Calculated properties

## outward diffusion of O at the Al-terminated θ-CuAl2(001) surface, the most weakly bound atom of an adsorbed layer of 9.6 O atoms/nm² (7 per cell), with the others left on the surface, from its most stable site 2.15 to 5 Å deep to that up to 2.15 Å deep
r2SCAN+rVV10 on rescaled rev-vdW-DF2 geometries results
remark: not checked against measurements; the layer reconstructs the surface, and other reconstructions may be lower; a whole plane shifted sideways, so it may depend on the slab's size; a lower minimum on the inner side makes the barrier from there higher; not the effective barrier, as the route passes a lower minimum that would trap the atom
energy of the saddle point relative to the starting site (without zero-point energy): 0.70 eV

## H-covered InN(000-1) surface, reaction CH3(g) + H* → CH4(g) (abstraction by a radical) at a surface N atom, 0.75 ML H coverage, 1.30 nm² surface cell
rev-vdW-DF2//r2SCAN+rVV10 results
remark: r2SCAN+rVV10 missed its lab check on barriers
activation barrier (from the adsorbed state): 0.29 eV
transition-state energy (relative to the separated reactants): 0.08 eV
reverse barrier (from the adsorbed products): 0.35 eV

## clean C(100)-(2×1) surface of diamond, with symmetric dimers, after uptake of 2.0 Cl atoms/nm², reaction 1/2 Cl2(g) → Cl(surface), 1.01 nm^2 surface supercell
rev-vdW-DF2//r2SCAN+rVV10 results
remark: r2SCAN+rVV10 missed its lab check on metals; r2SCAN+rVV10's magnetism here may be an artefact
mean reaction energy (from zero up to this coverage): -2.13 eV

## amorphous indium-zinc oxide (1:1 In:Zn), O atom (bonded to 4 In; to 3 In without the defect; 3.44 Å from the defect) at interstitial H (charge -1; as a hydroxyl; nearest metals Zn at 2.5 Å, In at 2.6 Å, In at 2.8 Å, Zn at 2.8 Å and In at 3.5 Å)
LAK on r2SCAN geometries results
remark: such values missed their lab check; a learned potential made the glass; it may ionize in a larger cell; metals trap two of the electrons, and in HSE06 such forms are almost never as stable as charge +1; includes a lasting rearrangement of the glass
quadrupole coupling C_Q of ¹⁷O: 2.75 MHz

## cubic Ir (Fm-3m), step running along the [001] direction on the (110) facet, vicinal model: unreconstructed (430), single-height steps, terrace width = 9.5 Å
LDA on rescaled PBEsol geometries results
remark: the same calculation in r2SCAN+rVV10 missed its lab check; not converged with the slab's thickness or the k-mesh
step formation energy per period: 318 meV
step formation energy per length: 83.1 meV/Å

## bilayer of H-WSTe (S-W-Te from the bottom) in AbA CaC stacking, stacking sequence read from the bottom up, capital letters denote anions
rev-vdW-DF2 results
remark: not checked against measurements; rough, as the gap is nearly or fully closed; sensitive to the choice of valence shells
energy relative to AbA BcB stacking: 17.85 meV per unit cell
interlayer spacing between the facing atomic planes: 3.300 Å

## amorphous In-Ga-Zn oxide (In:Ga:Zn = 5:1:6), O atom (neighbours Zn at 1.98 Å (which has 3 O), In at 2.05 Å (3 O), In at 2.20 Å (6 O), Zn at 2.38 Å (5 O); 2.9 Å from the defect) at an O vacancy holding one H (charge -1; as H on metal; the missing O was bonded to 1 In and 2 Zn; nearest metals Zn at 1.9 Å, Zn at 2.0 Å, In at 2.4 Å, In at 2.7 Å and Zn at 2.8 Å)
HSE06 ΔSCF on r2SCAN geometries results
remark: not checked against measurements; a learned potential made the glass; metals trap two of the electrons, and in HSE06 such forms are almost never as stable as charge +1; without the cell's charged background, about 0.2 eV higher per unit of positive charge
core-level O 1s binding-energy shift (relative to its element's mean in the defect-free film): -0.09 eV

## reaction of Al(CH₃)* with H* forming Al* and CH₄* on Al/Ru-terminated RuAl(110)
rev-vdW-DF2 results
Al-C distance in the transition state (breaking bond): 2.71 Å
C-H distance in the transition state (forming bond): 1.50 Å
magnitude of the transition state's imaginary frequency (rigid slab): 883 cm-1
net Bader charge on the adsorbate in the transition state: 0.75 e
zero-point correction to the forward barrier: -0.04 eV

## the reaction Ru(PhEt)(chd)* → Ru(PhEt)* + chd* on Ru(10-15) precovered with 5.9 O per nm², 1.69 nm² cell, PhEt: ethylbenzene, chd: 1,3-cyclohexadiene
RPBE//rev-vdW-DF2 results
remark: a bond is so stretched that an adsorbate may be little more than its pieces; the layer rearranges into a higher form than its reference, and a lower one may exist; the barrier may be far too high, as the path may not begin at the reactant's lowest pose; the search may have missed a lower arrangement of the layer; only an estimate, as no saddle converged; the reactant is unbound in this method, so this means little
activation barrier from the adsorbed reactant: 0.08 eV

## near-interfacial V_O defect with one Cl atom added, a-HfO₂ on a-SiO₂, a-HfO₂ side of interface 1, d = 5.5 Å
HISS results
remark: one site in one model; a metastable level in HSE06; includes a wider rearrangement of the stack; the same calculation in HSE06 missed its lab check
transition level above valence band of amorphous HfO2 (+3/+2): 1.62 eV

## aqueous reaction HF + H7FO6Si5 (SMILES F[Si]12O[SiH2]O[SiH](O[SiH2]O1)O[SiH2]O2) → H8F2O6Si5 (SMILES O[SiH2]O[SiH]1O[SiH2]O[Si](F)(F)O[SiH2]O1), 1 M undissociated species in pure water, implicit solvent only
LC-ωPBE-D3(BJ)/SMD//B3LYP-D4 results
remark: checked against only a few measurements; the continuum hydrates HF too weakly
Gibbs energy of reaction at 25 °C: -6.3 kJ/mol

## surface reaction NiCl₂_ad → NiCl_ad + Cl_ad on Si-terminated NiSi₂(111) in the presence of 7.8 coadsorbed H per nm², cell cross-section 1.15 nm^2
harmonic transition-state theory on rev-vdW-DF2 results
remark: this method missed its lab check on clean surfaces' barriers; the layer rearranges into a higher form than its reference, and a lower one may exist; it may split as it lands
log10 of the forward rate constant in s⁻¹ (200 °C): 8.0
log10 of the forward rate constant in s⁻¹ (300 °C): 8.8
log10 of the forward rate constant in s⁻¹ (400 °C): 9.3

## bare TiN(100) surface, N atom (bonded to H, and to Ti of the surface) of intact adsorbed NH, areal coverage of 0.86 per square nanometer
RPBE ΔSCF on r2SCAN+rVV10 geometries results
remark: not checked against measurements; a bond of the surface opens
core-level N 1s binding-energy shift (relative to N bonded to 3 H in gaseous NH3, after adding the adsorbate-free surface's work function): -6.95 eV

## wurtzite AlN with Ca on 16.7% of the cation sites and Hf on 16.7% of the cation sites, (0001) film at -3% biaxial strain, one quasi-random Al32Ca8Hf8N48 cell, lowest unconstrained path found for polarization reversal in 48 formula units
r2SCAN results
remark: not checked against measurements
switching barrier: 55.7 meV per formula unit

## ZrB2 (P6/mmm), Na migration by the vacancy mechanism, on Zr's site, paired with a vacancy of Zr, rich limits set by the pure elements or spontaneous vacancies, ignoring other compounds
PBEsol on r2SCAN geometries results
remark: the same calculation in r2SCAN missed its lab check; may not be converged with the cell's size; a lower, disordered structure isn't counted; diffusion in real samples may be far faster
activation energy of diffusion with equilibrium vacancies (Zr-rich): 11.22 eV
activation energy of diffusion with equilibrium vacancies (B-rich): 7.97 eV

## initially clean m-WO₃(001) with an adsorbed HF density of 1.8 × 10¹⁴ cm⁻², 1.08 nm^2 surface supercell
r2SCAN+rVV10 results
shift of the vacuum level from the unmodified surface (against the potential deep in the slab): 0.10 eV

## neutral Ge–O bond hydrolysis in Ge(OH)₃–OGe(OH)₃ (GeO₂ cluster model) in water, 1 further explicit water, in pure water, an alternative to the lowest path found, associative path
ωB97M-V/C-PCM//B3LYP-D4 results
remark: this method missed its lab check
Gibbs energy barrier at 25 °C (largest rise from the reactants or any minimum reached first): 67.2 kJ/mol

## Mo (Im-3m), cleavage through a sheet of As on Mo sites in the (100) plane, 2.52 As per nm² or 1 per 4 primitive cells of the plane, neutral cell, cut between atomic planes 1.58 Å apart
r2SCAN results
remark: not checked against measurements; r2SCAN probably overstates the clean faces' magnetism
change in the rigid work of separation per As atom (from the pure crystal's): -2.77 eV
peak traction (in rigid separation): 37.6 GPa
relative change in the peak traction (from the pure crystal's): -12.4 %

## gas-phase dissociation TiCp(OMe) → Ti(OMe) + Cp
CCSD(T)//ωB97X-D3(BJ) results
remark: not checked against measurements; a ground state's spin is unsure
bond dissociation energy at 0 K: 4.90 eV

## GaN, beryllium–indium defect pair (BeGa–InGa), charge 0, spin 1/2, about C1 symmetry, nucleus: N with 4 Ga at 1.95 to 1.96 Å, 2.98 Å from the atom with the most spin
HSE06 results
isotropic ¹⁴N hyperfine coupling a: 4.12 MHz
axial ¹⁴N hyperfine coupling b (A∥ = a + 2b): 2.53 MHz
quadrupole coupling eQVzz/h of ¹⁴N: 0.23 MHz
field-gradient asymmetry η: 0.33
net spin on the atom (in its Voronoi cell): 0.044 electrons
net s spin on the atom (in its PAW sphere): 0.002 electrons

## amorphous InGaZnO₄ quenched at 270 K/ps, In atom (with a share of the trapped electrons; neighbours O at 2.11, 2.11 and 2.19 Å; nearest metal Ga at 2.62 Å; 1.33 Å from the defect) at an O vacancy with one H 2.7 Å away (charge -1; as H on metal; the missing O was bonded to 1 In, 1 Ga and 1 Zn; the metals nearest to the vacant site are In at 1.3 Å, Ga at 1.6 Å, Zn at 2.7 Å, In at 3.1 Å and Ga at 3.4 Å)
LAK on r2SCAN geometries results
remark: such values missed their lab check, which had only other elements; a learned potential made the glass; metals trap two of the electrons, and in HSE06 such forms are almost never as stable as charge +1
quadrupole coupling C_Q of ¹¹⁵In: -295 MHz
field-gradient asymmetry η: 0.58

## near-interfacial V_O defect with one N atom added, a-Al₂O₃ on a-In₃GaZn₂O₈, a-In₃GaZn₂O₈ side of interface 1, d = 2.6 Å
HISS results
remark: one site in one model; the defect moves or rebonds away from this site; includes a wider rearrangement of the stack; an unsure charge correction; the same calculation in HSE06 missed its lab check
transition level above valence band of amorphous In3GaZn2O8 (+5/+4): 1.96 eV

## amorphous indium-gallium oxide (3:1 In:Ga), O atom (bonded to 3 In and 1 Ga; 2.66 Å from the defect) at an O vacancy holding two H (charge 0; as two H on metals; the missing O was bonded to 2 In and 2 Ga; nearest metals Ga at 1.8 Å, In at 2.3 Å, Ga at 2.5 Å, In at 2.6 Å and Ga at 3.5 Å)
r2SCAN results
remark: such values missed their lab check; a learned potential made the glass
quadrupole coupling C_Q of ¹⁷O: -4.16 MHz
field-gradient asymmetry η: 0.40

## cubic CoTi (Pm-3m), C bound to the Co vacancy, C with 2 Co and 4 Ti neighbors
PBEsol on rescaled r2SCAN geometries results
remark: not checked against measurements; run without spin, though r2SCAN and PBEsol would make the crystal ferromagnetic; a site further from the vacancy may bind it more
binding energy of interstitial C to the vacancy (positive if they attract, without zero-point energy): -0.11 eV
binding energy of interstitial C to the vacancy (positive if they attract, with zero-point energy from r2SCAN): -0.11 eV

## A-type La₂O₃, hafnium-on-lanthanum substitution (HfLa), N↑ − N↓ equivalent to 1 μB at q = 0 and 0 μB at q = -1, higher-lying local minimum at q = 0
HISS results
remark: one charge is never the lowest (negative U); the host also self-traps holes; such values missed their lab check
emission width at 0 K (hole capture at charge -1): 0.45 eV

## TiSi₂ grown by thermal ALD on Si/Ti-terminated C54 TiSi₂(131) (axes a < b < c) with a Ti(N(CH₃)₂)4 → Si₃H₈ cycle, doses: 10 Pa for 2 s then 100 Pa for 10 s, with 5 s purges
a mean-field microkinetic model on RPBE//rev-vdW-DF2 (worse than guessing on published processes) results
remark: this model missed its lab check; the model has no sink for the precursor's carbon, so any that stays limits growth; saturation is unsure, as dense layers rebuild the surface; no growth of TiSi2; that may be false, as this functional puts deposition too far uphill
net Si growth per cycle (400 °C): 0.00 atoms/nm²
net Ti growth per cycle (400 °C): 0.00 atoms/nm²

## C_O-H complex near the a-HfO₂/a-InGaZnO₄ interface, a-InGaZnO₄ side of interface 2, d = 1.0 Å
r2SCAN results
remark: one site in one model; one charge is only metastable; the passivant doesn't stay bonded at the defect; includes a wider rearrangement of the stack; an unsure charge correction; the same calculation in HSE06 missed its lab check
transition level above valence band of amorphous InGaZnO4 (+7/+6): 2.85 eV
transition level above valence band of amorphous InGaZnO4 (+5/+4): 3.31 eV

## hexagonal BN, boron–silicon defect pair (BN–SiB), at the measured lattice, charge 0, spin 1/2, about Cs symmetry, nucleus: B with 2 B at 1.61 Å and 1 Si at 1.76 Å, part of the defect and with the most spin
DD-PBE0 on HSE06 geometries results
isotropic ¹¹B hyperfine coupling a: 241 MHz
axial ¹¹B hyperfine coupling b (A∥ = a + 2b): 23.1 MHz
quadrupole coupling eQVzz/h of ¹¹B: 3.37 MHz
net spin on the atom (in its Voronoi cell): 0.486 electrons

## amorphous indium-zinc oxide (1:2 In:Zn), O atom (bonded to 2 In and 2 Zn; 3.95 Å from the defect) at an O vacancy (charge +2; the missing O was bonded to 5 Zn; nearest metals Zn at 2.0 Å, Zn at 2.1 Å, Zn at 2.1 Å, Zn at 2.5 Å and Zn at 2.5 Å)
r2SCAN results
remark: such values missed their lab check; a learned potential made the glass; includes a lasting rearrangement of the glass
quadrupole coupling C_Q of ¹⁷O: 1.03 MHz
field-gradient asymmetry η: 0.64

## t-ZrO₂ (P42/nmc), lattice-matched to the polar phase's (101) plane under 0% biaxial strain, in its own preferred orientation by energy
HSE06 on r2SCAN+rVV10 geometries results
remark: not checked against measurements
highest filled level relative to the polar Pca21 film's (aligned at the anions): -0.21 eV
lowest empty level relative to the polar Pca21 film's (aligned at the anions): 0.00 eV

## free-standing (001) slab of antipolar orthorhombic (Pbca) Hf₀.₅Zr₀.₅O₂ with 6 cation layers, indexed on a 10.0 × 5.2 × 5.1 Å cell, Hf and Zr in alternate planes, bare, doped with 1 La for Hf and 1 interstitial H per 53 Å² cell, dopants in the second cation layer
r2SCAN on r2SCAN+rVV10 geometries results
remark: the same calculation in r2SCAN+rVV10 missed its lab check; includes a rearrangement of a face with the dopants in the middle
segregation energy from the film's middle (negative if favorable): -1.183 eV per La

## tetragonal MoSi₂ (I4/mmm), self-supporting film (orientation (101), thickness 0.59 nm), atomic layers: 6, termination: Si on Mo (both surfaces), as-cut outer layer spacing: 0.99 Å, adsorbate: N (ordered, top surface), coverage: 7.4 atoms/nm², temperature: 300 K, current direction: [010]
r2SCAN results
remark: not checked against measurements; partly reconstructed from the ideal cut; magnetic here, unlike the bulk, perhaps spuriously; functionals differ widely on its moments
ballistic conductance per width: 4.22 G₀/nm
ballistic conductance per cross-sectional area: 0.551 ×10¹⁵ S/m²
ratio to the bulk's ballistic conductance per area: 5.09
ratio to the bulk's conductivity (at the same constant relaxation time): 3.31
share of the ballistic conductance in the majority spin channel: 45 %
ratio to the clean film's ballistic conductance (along the same crystal direction): 0.847